| crystal | symmetry | case | method | remark | result |
|---|---|---|---|---|---|
| molybdenum | Im-3m | pair of substitutional Cu and Cl atoms on the Mo sublattice, 108-site supercell, pair separation 4.12 Å, lattice-site separation 4.46 Å, 3 common host neighbors | r²SCAN | this method missed its lab check on indium's pairs in Cu and Ag | binding energy (positive for attraction) 0.056 eV |
| rearranged form of amorphous InGaZnO4 with OH, then modified (OH replaced by F: 1.7 per nm²) | - | recoil ejection of F from the surface, kick along the outward normal to the F atom, which has 1 F-In bond to the surface and lies 0.55 Å below the highest atom, 1.16 nm² cell at 0 K, one trajectory after a recoil of 5.819 eV | r2SCAN molecular dynamics | the fragment may still share charge with the slab where its flight was stopped; a learned potential made the glass | F restoring force (t = 7.16 fs) 2.07 eV/Å; F restoring force (t = 15.04 fs) 2.10 eV/Å; F restoring force (t = 22.36 fs) 1.70 eV/Å; F restoring force (t = 32.86 fs) 1.20 eV/Å; F restoring force (t = 43.36 fs) 0.79 eV/Å; F restoring force (t = 55.36 fs) 0.45 eV/Å |
| Nb₁ on CH3-passivated Si(111) (one CH3 per top Si atom) | - | unreacted with the surface | r2SCAN+rVV10 | this method missed its lab check; an atom lies within the surface | energy released on adsorbing a free atom from vacuum (positive if exothermic) 2.81 eV |
| indium zinc oxide (amorphous, 1 In per 2 Zn) | - | O atom (bonded to 1 In and 3 Zn at 1.94 to 2.36 Å), defect-free quenched configuration #5 | r²SCAN | such values missed their lab check; a learned potential made the glass | nuclear quadrupole coupling constant C_Q of ¹⁷O 1.67 MHz; ηQ 0.70 |
| amorphous In-Ga-Zn oxide (In:Ga:Zn = 2:1:2) | - | In atom (with a share of the trapped electrons; neighbours O at 2.09, 2.12, 2.19 and 2.22 Å; nearest metal In at 2.87 Å; 4.29 Å from the defect) at interstitial H (charge -1; as a hydroxyl; nearest metals Zn at 2.5 Å, In at 2.8 Å, In at 3.0 Å, In at 3.1 Å and Zn at 3.2 Å) | HSE06 ΔSCF on r2SCAN geometries | not checked against measurements; a learned potential made the glass; metals trap two of the electrons, and in HSE06 such forms are almost never as stable as charge +1; without the cell's charged background, about 0.2 eV higher per unit of positive charge | In 3d chemical shift in binding energy, referenced to the average of all In sites in the defect-free film -0.51 eV |
| wurtzite beryllium monoxide | P63mc | As interstitial defect (As_i), +3 charge state, 1 × 10²⁰ defects per cm³, excluding phonon scattering by free carriers | PBEsol (partly with r2SCAN force constants) + T-matrix and Boltzmann transport | the same calculation in r2SCAN missed its lab check on dopants that give free carriers; the defect's scattering is probably a little low | in-plane (⊥ c) lattice thermal conductivity at 300 K 95.4 W/(m·K); lattice thermal conductivity along the c axis at 300 K 99.8 W/(m·K) |
| 2H-moly disulfide | P63/mmc | substitutional Re impurity at the Mo site neighboring a substitutional P impurity at the S site (Re_Mo–P_S), 2H polytype, at the measured lattice, charge 0, atom: Re with 5 S at 2.37 to 2.39 Å and 1 P at 2.42 Å, part of the defect | PBEsol ΔSCF on r2SCAN geometries | such values missed their lab check, which had only other elements; the frozen core may make Re's shifts too large | Re 4f core-level shift with respect to Re_Mo in the +1 charge state -0.67 eV |
| amorphous SiO2 with 4.1 Si-CH3 per nm² | - | Hf atom (bonded to 4 O, and to O of the surface) of intact adsorbed Hf(OEt)4, coverage 0.34 per nm² | HSE06 ΔSCF on r2SCAN+rVV10 geometries | not checked against measurements; one small patch, and a learned potential made the glass; less sure for a transition metal in a compound | core-level Hf 4f7/2 binding-energy shift (relative to Hf bonded to 4 O in gaseous Hf(OEt)4) -0.73 eV |
| Ag on Ti sites of the (113) twin boundary in the C54 polymorph of TiSi2 | - | 1.4 solutes/nm², a < b < c setting | RPBE | not checked against measurements | lowest segregation energy relative to the same kind of site in bulk TiSi2 (negative if bound) -1.44 eV |
| amorphous Ga-Zn oxide (Ga:Zn = 1:5) | - | O atom (bonded to 1 Ga and 2 Zn; 3.74 Å from the defect) at interstitial H (charge -1; as a hydroxyl; nearest metals Ga at 2.4 Å, Zn at 2.4 Å, Zn at 2.8 Å, Zn at 3.0 Å and Zn at 3.1 Å) | LAK on r2SCAN geometries | such values missed their lab check; a learned potential made the glass; metals trap two of the electrons, and in HSE06 such forms are almost never as stable as charge +1; includes a lasting rearrangement of the glass | nuclear quadrupole coupling constant C_Q of ¹⁷O 5.02 MHz |
| α-AlF3(01-12) with a single AlF3 ad-unit | - | reaction Al(tfac)2* + F* → AlF(tfac)2(g) (tfac = trifluoroacetylacetonate) at the added Al atom (originally bonded to 5 F), A = 1.92 nm² per surface cell | rev-vdW-DF2//r2SCAN+rVV10 | not checked against measurements | energy cost of releasing the etch product from the surface into the gas phase 3.20 eV |
| initially bare NbN(100), after adsorbing 5.2 H per nm² | - | reaction 1/2 H2(g) → H(surface), 0.78 nm² cell | r2SCAN+rVV10 | not checked against measurements; a rebuilt layer, which a real surface needn't reach | mean reaction energy between zero coverage and this coverage -0.06 eV; mean reaction energy between 2.6 nm⁻² and this coverage -0.08 eV |
| clean Co(0001) | - | C atom (in C6H14N; bonded to 3 H and C; one of 4 alike) of the adsorbed product of the step SiH3(NiPr2) → SiH3* + NiPr2*, θ = 1.19 nm⁻² | r2SCAN ΔSCF on r2SCAN+rVV10 geometries | its lab check passed, but had no case like this; the product may have lower forms | C 1s binding energy (referenced to the Fermi level, calibrated to one measured line) 284.45 eV |
| In-Ga-Zn oxide (amorphous, 1:2:1 metal atomic ratio) | - | Ga atom (bonded to 6 O; 3.81 Å from the defect) at an O vacancy with one H 2.4 Å away (charge -1; as H on metal; the missing O was bonded to 3 Ga; the metals nearest to the vacant site are Ga at 1.4 Å, Zn at 2.0 Å, Ga at 2.3 Å, Zn at 3.0 Å and Ga at 3.2 Å) | HSE06 on r2SCAN geometries | such values missed their lab check; a learned potential made the glass; metals trap two of the electrons, and in HSE06 such forms are almost never as stable as charge +1 | nuclear quadrupole coupling constant C_Q of ⁷¹Ga 18.7 MHz |
| Si DB with Si_2O backbonding near the HfO2/Si(001) interface | - | 0.6 Å into the Si from interface 2, the lower (001) face of Si against HfO2, total charge 0, reaction: Si-H + H2O → Si-OH + H2 | r2SCAN+rVV10 | one path at one site in one model; not checked against measurements | reactant-state energy measured from the neutral passivated site and a gas-phase H2O molecule at infinite separation -0.49 eV; transition-state energy relative to the isolated neutral passivated site and gas-phase H2O 1.18 eV; product-state energy referenced to the isolated neutral passivated defect and gaseous H2O -1.36 eV |
| aluminium arsenide | F-43m | substitutional Si on the As site at the As-core 90° Shockley partial, Burgers vector 1/6⟨112⟩, line along ⟨110⟩, glide plane (111), core structure: glide set, with the double-period reconstruction, one defect per 16.1 Å of line | r²SCAN | - | nearest-neighbour distance of Si in the bulk, charge state -1 2.40 Å; q_Löwdin(Si), bulk, defect charge -1 -0.43 e |
| nickel | - | Ti–vacancy pair (V_Ni–Ti_Ni), lowest-energy state along the hop path | RPBE | this method missed its lab check | relaxation volume ΔV_rel -0.6 Å^3 |
| rutile TiO2 | P42/mnm | Cr on Ti's site, net spin 2 μB at charge 0 and 3 μB at charge -1 | r²SCAN | depends on the cell's size; such values missed their lab check | energy released on relaxing charge state 0 from the equilibrium geometry of charge state -1 to its own 0.71 eV; Huang–Rhys factor in charge state 0, starting from the geometry of charge state -1 18; effective phonon energy at charge 0, 0/-1 configuration coordinate 29 meV; energy released on relaxing charge state -1 from the equilibrium geometry of charge state 0 to its own 0.85 eV; Huang–Rhys factor in charge state -1, starting from the geometry of charge state 0 22; effective phonon energy at charge -1, 0/-1 configuration coordinate 31 meV |
| Rh(cyclo[CCHCHCHCH]) adsorbed on Rh(100) | - | - | rev-vdW-DF2 | an adsorbate's ring lies on the surface, and has nearly left its metal | shortest Rh-Rh bond length at the adsorbate/surface interface 2.53 Å; shortest C–Rh bond length between adsorbate and surface 2.14 Å; d_Rh–C of the adsorbed species 1.95 Å; r_max(C–C), adsorbate-internal bonds 1.47 Å |
| gallium monoarsenide | - | substitutional Si impurity at the As site neighboring antisite Ga on the As sublattice (Si_As–Ga_As), charge +1, spin 1, about Cs symmetry, nucleus: Ga with 3 As at 2.42 to 2.45 Å and 1 Ga at 2.55 Å, 2.55 Å from the atom with the most spin, mean of 2 alike | r2SCAN on HSE06 geometries | the ground state is unsure | ∫(ρ↑ − ρ↓) dV over the atom's Voronoi cell 0.166 electrons |
| tetragonal rutile tin(IV) oxide | - | substitutional Sb impurity at the Sn site neighboring a substitutional Ga impurity at the Sn site (Sb_Sn–Ga_Sn), ground-state structure at each charge state q | HSE | the supercell may bias an open shell's anisotropy; not checked against measurements | formation enthalpy change ΔHf of the defect (q = +1, EF = E_VBM) at -1.5% hydrostatic volumetric strain -122 meV; formation enthalpy change ΔHf of the defect (q = +1, EF = E_VBM) at +1.5% hydrostatic volumetric strain 112 meV; formation energy at -2% (001) biaxial strain relative to the unstrained crystal, charge state +1, Fermi level at the valence band maximum -181 meV; formation energy at +2% (001) biaxial strain relative to the unstrained crystal, charge state +1, Fermi level at the valence band maximum 106 meV; ΔEf (q = +1, EF = E_VBM) at -1% strain under uniaxial stress along [100] -18 meV; ΔEf (q = +1, EF = E_VBM) at +1% strain under uniaxial stress along [100] 13 meV |
| regular Si-Si bond near the SiO2/Si(001) interface (model 2) | - | d = 1.9 Å into Si from interface 1, site coordinated by 2 O and 2 Si atoms | HSE | one site in one model | shortest distance across the site, Si-Si (charge state +1) 2.73 Å |
| 4H-SiC | P63mc | Cl on C's site next to interstitial F, on the hexagonal site of C, net spin 0 μB at charge 0 and 1 μB at charge -1, in a metastable form at charge 0 | HSE06 + one-dimensional multiphonon theory | a lower electronic state was found; such values missed their lab check badly, and real capture can be far faster | electron capture cross-section σn at 300 K via direct multiphonon emission, defect charge q = 0 before capture 3.6e-16 cm²; electron capture cross-section σn at 150 K via direct multiphonon emission, defect charge q = 0 before capture 4.5e-16 cm²; electron capture cross-section σn at 450 K via direct multiphonon emission, defect charge q = 0 before capture 3.4e-16 cm²; Cn (300 K, direct multiphonon capture, defect charge q = 0 before capture) 7.2e-09 cm³/s; thermal activation energy of σn near 300 K, electron capture at q = 0 -0.01 eV |
| O2* decomposition into 2 O* over O-covered, Si-terminated tetragonal WSi2(112) (12.9 O/nm² before reaction) | - | lateral cell area: 1.24 nm² | rev-vdW-DF2 | this method missed its lab check on clean surfaces' barriers; the surface itself rearranges; the layer rearranges into a higher form than its reference, and a lower one may exist; may include a further rebuilding of the surface | transition-state energy relative to the separately adsorbed products 4.62 eV |